PBEsol gives monoclinic Zr$_{4}$FeNiAs$_{2}$ (Pm) a N(E) within ~0.2 eV of E$_{F}$ of 0.818 states/eV per atom.